DFT results

| Compound | Symmetry | System | Theory | Remark | Result |
|---|---|---|---|---|---|
| Sn$_{2}$PdAu | P$\bar{3}$m1, no. 164 | (11$\bar{2}$0) surface, film thickness 8.5 Å | GGA-PBEsol | - | density of states within about 0.2 eV of the Fermi energy 0.545 states/eV per atom |
| Pt$_{3}$Sc$_{2}$Si$_{2}$ | Pbam, no. 55 | (010) surface, film thickness 13.1 Å | vdW-DF-cx | doubtful: it includes the strain energy of another functional's geometry | surface energy per unit area 2.17 J/m² |
| Cd4SSeTe2 | R3m | Ag substituting for Cd (next to 3 Se and 1 Te), 1 in 16 | LDA | doubtful: it includes the strain energy of another functional's geometry | substitution energy E$_{sub}$ 1.36 eV |
| HfSSe | P3m1, no. 156 | sheet, 2 layers thick | r2SCAN+rVV10 | doubtful | valence band maximum below the vacuum level 5.97 eV |